First-principles data

HSE06 hybrid DFT gives Al2TaTi in #10 a ΔEf of -0.16 eV per atom.

DFT (PBEsol) predicts that AlGa2La3Mg3Si3 in #5 has a N(E) within ~0.4 eV of EF of 0.389 states/eV per atom.

MACE-MPA-0 (machine-learned potential) predicts that As2Ba3N8O6P4 in #2 (+2.4% uniaxial strain along [001], other dimensions held) has a strain energy of 3.924 meV per atom and a stress along the uniaxial loading direction (positive for tension) of 3.622 GPa.

MACE-MPA-0 (machine-learned potential) gives NiTi2W in #225 (+1.5% uniaxial strain along [001], other dimensions held) a strain energy of 2.595 meV per atom and a stress along the uniaxial loading direction (positive for tension) of 3.697 GPa.